Computed values

Ca2ZnO3(110) surface [Cmc2_1], 11.2 Å thick film / r2SCAN (remark: doubtful: the cells may differ in a second way, such as a distortion that only some of them made, so their differences needn't come from the stated change) / calculated minimum direct energy gap 2.304 eV
W2Mo8AlNi [P-1] / PBEsol / vL (polycrystal) 5.924 km s⁻¹ / transverse acoustic velocity vT in polycrystalline form 3.036 km s⁻¹ / Debye temperature from elastic constants 410.7 K